Calculated properties

Crystal	Space group	Case	Functional	Remark	⁸⁹Y isotropic hyperfine coupling constant [MHz]	A_dip(⁸⁹Y) (A∥ = A_iso + 2A_dip) [MHz]
alpha-quartz GeO2	P3121, No. 152	Y_Ge, charge +2, spin 3/2, about C1 symmetry, nucleus: Y with 7 O at 1.98 to 2.81 Å, part of the defect, 3.3 Å from the atom with the most spin	HSE06	a lower, rearranged state exists; a state with opposed spins is lower; the ground state is unsure; the isotropic part lacks core polarization	3.74	-0.21
monoclinic HfO2	P21/c, No. 14	Y_Hf–Y_Hf complex, charge -1, spin 1/2, about C1 symmetry, nucleus: Y with 7 O at 2.17 to 2.34 Å, part of the defect, 2.33 Å from the atom with the most spin	DD-PBE0 on HSE06 geometries	a lower, rearranged state exists; the isotropic part lacks core polarization	4.11	0.13
hafnium zirconium oxide (HfZrO4)	Pc, No. 7	Y_Zr–C_O complex, polar orthorhombic phase, Hf and Zr in alternate (001) planes, charge 0, spin 1/2, on the O site with 2 Hf and 1 Zr at a mean 2.11 Å, about C1 symmetry, nucleus: Y with 7 O at 2.16 to 2.99 Å and 1 C at 2.52 Å, part of the defect, 2.52 Å from the atom with the most spin	DD-PBE0 on HSE06 geometries	this charge is never the stable one; the isotropic part lacks core polarization	-38.7	-4.50
cubic Y2O3	Ia-3, No. 206	Cu_Y, charge 0, spin 1, on the Y site with 6 O at a mean 2.28 Å, about S6 symmetry, nucleus: Y with 6 O at 2.25 to 2.32 Å, 3.44 Å from the atom with the most spin, mean of 6 alike	DD-PBE0 on HSE06 geometries	hardly checked against measurements for such a metal; the isotropic part lacks core polarization	1.13	-0.13